LDA on r²SCAN+rVV10 geometries run on substitutional Mg_Hf defect at the (010) 180° domain wall of Pca2_1 HfO2, with the tetragonal pattern reversed and the polar layers in register, which is locally Pbca, charge -2, defect at (0, 0, 0) of the non-polar parent's cell, one defect per 53 Å² of wall (remark: not checked against measurements; uncorrected for its images' field, which can attract the wall) finished: binding energy to the wall (positive if they attract) = 0.036 eV, size of its energy difference between the two domains = 0.001 eV
LDA on r²SCAN+rVV10 geometries run on V_O at the 180° (100) domain wall in orthorhombic Pca2_1 Hf0.5Zr0.5O2, with the tetragonal pattern reversed and the polar layers in register, cations ordered in planes that alternate along c, charge +2, defect at (0.25, 0.75, 0.25) of the non-polar parent's cell, 3-fold O site, one defect per 51 Å² of wall (remark: not checked against measurements; the wall slides freely from some places; the wall is held partway through a step, so it depends on the defects' spacing; uncorrected for its images' field, which can attract the wall) finished: binding energy to the wall (positive if they attract) = 0.982 eV